Computed values

Compound & Space group & Case & Method & Remark & Result \\
\hline
tetragonal zinc tantalate (ZnTa2O6) & P42/mnm & (100) slab, top layer 3 O, then ZnTa2 & DFT-r2SCAN & - & outer atoms move out from slab middle (O) 0.07 Å \\
triclinic BaCa2Ge3O9 & P-1 & (01-1) slab, top layer 2 O, then CaO & DFT-r2SCAN & - & outer atoms move out from slab middle (O) -0.05 Å \\
C14 HfFe2 & P63/mmc & (10-11) surface, ending in half a plane of Fe over 2 Fe & DFT-r2SCAN & - & outer atoms move out from slab middle (Fe) -0.19 Å \\
Ag(AsF6)2 & P-1 & (001) surface, ending in F over F and AsF & r2SCAN+rVV10 & The electron affinity lies outside the usual range, so it may be wrong & outer atoms move out from slab middle (F) 0.01 Å \\
Ba2MgIn7 & P-4m2 & (112) surface, ending in 2 In over Ba2MgIn3 & DFT-r2SCAN & - & outer atoms move out from slab middle (In) -0.16 Å \\
delafossite cuprous aluminate & R-3m & (11-20) slab, top layer CuAlO2, then CuAlO2 & DFT-r2SCAN & - & outer atoms move out from slab middle (Cu) -0.03 Å; outer atoms move out from slab middle (O) 0.04 Å; outer atoms move out from slab middle (Al) -0.22 Å \\
orthorhombic MnTiSb2O8 & Cmmm & (100) slab, top layer 2 O, then MnTiSb2O4 & r2SCAN+U & - & outer atoms move out from slab middle (O) -0.17 Å \\
orthorhombic Zr3N & Cmme & (001) slab, top layer 3 Zr, then Zr3N2 & DFT-r2SCAN & - & outer atoms move out from slab middle (Zr) -0.12 Å \\
monoclinic Cd2OS & Cm & (010) slab, top layer Cd2OS, then Cd2OS & DFT-r2SCAN & - & outer atoms move out from slab middle (S) 0.38 Å; outer atoms move out from slab middle (O) -0.28 Å \\
orthorhombic UMoC2 & Pnma & (001) slab, top layer C, then U & DFT-r2SCAN & - & outer atoms move out from slab middle (C) -0.32 Å \\
orthorhombic La4N2S3 & Pnnm & (100) slab, top layer half a plane of S, then N & DFT-r2SCAN & - & outer atoms move out from slab middle (S) -0.14 Å \\
Ba2Si & Pnma & (100) surface, ending in Ba over Ba & DFT-r2SCAN & - & outer atoms move out from slab middle (Ba) -0.60 Å \\
MoFe2 Laves phase & P63/mmc & (0001) slab, top layer half a plane of Fe, then Mo & DFT-r2SCAN & - & outer atoms move out from slab middle (Fe) -0.08 Å \\
MnCo3Ga4 & P4/mmm & (104) surface, ending in MnCo3Ga4 over MnCo3Ga4 & DFT-r2SCAN & - & outer atoms move out from slab middle (Co) -0.04 Å; outer atoms move out from slab middle (Mn) 0.11 Å \\
rock-salt neptunium monophosphide & - & (110) slab, top layer NpP, then NpP & DFT-r2SCAN & - & outer atoms move out from slab middle (P) -0.15 Å; outer atoms move out from slab middle (Np) -0.19 Å \\
NiAs-type scandium monotelluride & - & (10-11) slab, top layer half a plane of Sc, then Te & r2SCAN+rVV10 & - & outer atoms move out from slab middle (Sc) -0.56 Å \\
hexagonal TbTc2 & P63/mmc & (10-10) slab, top layer Tb2Tc, then 2 Tc & DFT-r2SCAN & - & outer atoms move out from slab middle (Tb) 0.13 Å; outer atoms move out from slab middle (Tc) -0.41 Å \\
monoclinic palladium diselenide (PdSe2) & C2/c & (110) slab, top layer half a plane of Pd, then Se & DFT-r2SCAN & - & outer atoms move out from slab middle (Pd) -1.31 Å \\
K4Ge(P2S6)2 & C2/c & (11-1) surface, ending in S over half a plane of K, S, S and K & r2SCAN+rVV10 & - & outer atoms move out from slab middle (S) -0.06 Å \\
orthorhombic Sr3Al2N4 & Pnna & (010) slab, top layer half a plane of SrAl, then N & DFT-r2SCAN & - & outer atoms move out from slab middle (Sr) -0.19 Å; outer atoms move out from slab middle (Al) -1.06 Å \\
orthorhombic LiSrSb & Pnma & (101) slab, top layer Sb, then 2 Sr & r2SCAN+rVV10 & - & outer atoms move out from slab middle (Sb) -0.15 Å \\
MgVN2 & P2/c & (10-1) surface, ending in MgVN2 over MgVN2 & DFT-r2SCAN & - & outer atoms move out from slab middle (N) 0.02 Å; outer atoms move out from slab middle (Mg) 0.03 Å; outer atoms move out from slab middle (V) -0.22 Å \\
inverse perovskite Sr3SnO & - & (100) slab, top layer half a plane of Sr2O, then SrSn & r2SCAN+rVV10 & - & outer atoms move out from slab middle (Sr) -0.19 Å; outer atoms move out from slab middle (O) -0.20 Å \\
litharge (lead(II) oxide) & - & (001) slab, top layer Pb, then 2 O & r2SCAN+rVV10 & - & outer atoms move out from slab middle (Pb) 0.03 Å \\